DFT results

compound; space group; method; result; expt.
WC-type VN; P-6m2; r2SCAN; "crystallographic density Dx 6.35 g cm⁻³; signed distance to the hull of all other phases (positive above) -187 meV/atom; atomisation energy per atom 6.07 eV/atom; electronic DOS g(EF) 0.10 per eV per atom"; VN (NaCl type, Fm-3m): density 6.102 g/cm³ (X-ray density), cohesive energy 6.24 eV per atom
monoclinic GaMoO3; C2/c; r2SCAN+U; "crystallographic density Dx 5.46 g cm⁻³; signed distance to the hull of all other phases (positive above) 92 meV/atom"; -
rhombohedral ScAl(BO3)2; R-3; r2SCAN; "crystallographic density Dx 3.53 g cm⁻³; signed distance to the hull of all other phases (positive above) 2 meV/atom; atomisation energy per atom 6.82 eV/atom"; -
monoclinic Ba4Zr3S10; P21/c; r2SCAN+rVV10; "crystallographic density Dx 4.28 g cm⁻³; signed distance to the hull of all other phases (positive above) 0 meV/atom; atomisation energy per atom 5.57 eV/atom"; -
orthorhombic Al2CS; Pna21; r2SCAN+rVV10; "crystallographic density Dx 2.68 g cm⁻³; signed distance to the hull of all other phases (positive above) -35 meV/atom; atomisation energy per atom 5.30 eV/atom"; -
cubic Si; Ia-3; r2SCAN; "crystallographic density Dx 2.54 g cm⁻³; signed distance to the hull of all other phases (positive above) 187 meV/atom; electronic DOS g(EF) 0.04 per eV per atom"; density 2.559 g/cm³ (Si-III (gamma), cubic, metastable, after pressure release)
Al4TiO8; C2/m; r2SCAN+rVV10; "crystallographic density Dx 3.59 g cm⁻³; signed distance to the hull of all other phases (positive above) 33 meV/atom; atomisation energy per atom 6.62 eV/atom"; -
hexagonal PrFeCo4; P-6m2; r2SCAN; "crystallographic density Dx 8.15 g cm⁻³; signed distance to the hull of all other phases (positive above) 75 meV/atom; electronic DOS g(EF) 0.67 per eV per atom"; -
trigonal Sr5Nb4O15; P-3c1; r2SCAN; "crystallographic density Dx 5.45 g cm⁻³; signed distance to the hull of all other phases (positive above) -20 meV/atom; atomisation energy per atom 6.44 eV/atom"; Sr5Nb4O15 (phase not stated): density 5.49 g/cm³ (from XRD lattice parameters)
DyNiZn; P-62m; r2SCAN; "crystallographic density Dx 9.14 g cm⁻³; signed distance to the hull of all other phases (positive above) 1 meV/atom; electronic DOS g(EF) 0.70 per eV per atom"; -
HfSe3; P21/m; rev-vdW-DF2; "crystallographic density Dx 7.36 g cm⁻³; signed distance to the hull of all other phases (positive above) -23 meV/atom; electronic DOS g(EF) 0.09 per eV per atom"; -
tetragonal MgZr4N5; I4/m; r2SCAN; "crystallographic density Dx 6.49 g cm⁻³; signed distance to the hull of all other phases (positive above) 13 meV/atom; atomisation energy per atom 6.66 eV/atom; electronic DOS g(EF) 0.21 per eV per atom"; -
anti-rutile Ti2N; -; r2SCAN; "crystallographic density Dx 4.95 g cm⁻³; signed distance to the hull of all other phases (positive above) -52 meV/atom; atomisation energy per atom 6.18 eV/atom; electronic DOS g(EF) 0.45 per eV per atom"; density 4.913 g/cm³ (X-ray density)
monoclinic Y3Zr2N4; C2/m; r2SCAN; "crystallographic density Dx 6.08 g cm⁻³; signed distance to the hull of all other phases (positive above) 42 meV/atom; atomisation energy per atom 6.49 eV/atom; electronic DOS g(EF) 0.29 per eV per atom"; -
orthorhombic Ti3CAs; Cmcm; r2SCAN; "crystallographic density Dx 5.59 g cm⁻³; signed distance to the hull of all other phases (positive above) -44 meV/atom; atomisation energy per atom 5.94 eV/atom; electronic DOS g(EF) 0.46 per eV per atom"; -
monoclinic Y4MnS7; Cm; r2SCAN; "crystallographic density Dx 3.99 g cm⁻³; signed distance to the hull of all other phases (positive above) 34 meV/atom; atomisation energy per atom 5.53 eV/atom"; Y4MnS7 (monoclinic, Y5S7 type, C2/m): density 3.89 g/cm³ (directly measured density)
hexagonal ZrOsGe; P-62m; r2SCAN; "crystallographic density Dx 11.80 g cm⁻³; signed distance to the hull of all other phases (positive above) 21 meV/atom; atomisation energy per atom 6.58 eV/atom; electronic DOS g(EF) 0.44 per eV per atom"; -
orthorhombic ZrTe5; Cmcm; r2SCAN+rVV10; "crystallographic density Dx 5.95 g cm⁻³; signed distance to the hull of all other phases (positive above) -19 meV/atom; atomisation energy per atom 3.66 eV/atom; electronic DOS g(EF) 0.03 per eV per atom"; density 6.102 g/cm³ (X-ray lattice constants)
orthorhombic ThMnSi2; Cmcm; r2SCAN; "crystallographic density Dx 7.72 g cm⁻³; signed distance to the hull of all other phases (positive above) 5 meV/atom; atomisation energy per atom 5.25 eV/atom; electronic DOS g(EF) 0.60 per eV per atom"; -
orthorhombic Cs3SCl; Pnma; r2SCAN; "crystallographic density Dx 3.62 g cm⁻³; signed distance to the hull of all other phases (positive above) 31 meV/atom; atomisation energy per atom 2.87 eV/atom"; -
Zn2Al2O5; R3m; r2SCAN; "crystallographic density Dx 4.81 g cm⁻³; signed distance to the hull of all other phases (positive above) 138 meV/atom; atomisation energy per atom 5.18 eV/atom"; -
Sc4Bi3Se; Cmmm; r2SCAN+rVV10; "crystallographic density Dx 7.32 g cm⁻³; signed distance to the hull of all other phases (positive above) 43 meV/atom; atomisation energy per atom 4.47 eV/atom; electronic DOS g(EF) 0.33 per eV per atom"; -
E-type Gd2Si2O7; Pnma; r2SCAN; "crystallographic density Dx 5.51 g cm⁻³; signed distance to the hull of all other phases (positive above) -22 meV/atom; atomisation energy per atom 6.83 eV/atom"; Gd2Si2O7 (Pna21): density 5.46 g/cm³ (X-ray density)
Mo2BC; Cmcm; r2SCAN; "crystallographic density Dx 8.59 g cm⁻³; signed distance to the hull of all other phases (positive above) 62 meV/atom; electronic DOS g(EF) 0.36 per eV per atom"; density 8.74 g/cm³ (from unit cell)
tetragonal TaW7; P4/mmm; r2SCAN+rVV10; "crystallographic density Dx 19.08 g cm⁻³; signed distance to the hull of all other phases (positive above) 0 meV/atom; atomisation energy per atom 8.45 eV/atom; electronic DOS g(EF) 0.31 per eV per atom"; -
monoclinic SrPt2As2; P21/c; r2SCAN; "crystallographic density Dx 10.41 g cm⁻³; signed distance to the hull of all other phases (positive above) 65 meV/atom; atomisation energy per atom 4.63 eV/atom; electronic DOS g(EF) 0.56 per eV per atom"; -
monoclinic Nb3Rh7; C2/m; r2SCAN; "crystallographic density Dx 11.22 g cm⁻³; signed distance to the hull of all other phases (positive above) 16 meV/atom; atomisation energy per atom 6.28 eV/atom; electronic DOS g(EF) 0.69 per eV per atom"; -
tetragonal TcCo; P4/mmm; r2SCAN; "crystallographic density Dx 10.52 g cm⁻³; signed distance to the hull of all other phases (positive above) 160 meV/atom; electronic DOS g(EF) 1.00 per eV per atom"; -
rhombohedral Al6C3N2; R-3m; r2SCAN; "crystallographic density Dx 3.05 g cm⁻³; signed distance to the hull of all other phases (positive above) 102 meV/atom; atomisation energy per atom 5.55 eV/atom; electronic DOS g(EF) 0.06 per eV per atom"; density 3.04 g/cm³
LaYO2; R-3m; r2SCAN; "crystallographic density Dx 5.13 g cm⁻³; signed distance to the hull of all other phases (positive above) 132 meV/atom; electronic DOS g(EF) 0.15 per eV per atom"; -
tetragonal AgZn2GaSe4; I-42m; r2SCAN+rVV10; "crystallographic density Dx 5.52 g cm⁻³; signed distance to the hull of all other phases (positive above) 9 meV/atom; atomisation energy per atom 3.20 eV/atom"; -
MnAl2O4; Imma; r2SCAN; "crystallographic density Dx 4.18 g cm⁻³; signed distance to the hull of all other phases (positive above) 124 meV/atom; atomisation energy per atom 5.92 eV/atom"; MnAl2O4 (galaxite, Fd-3m): density 4.03 g/cm³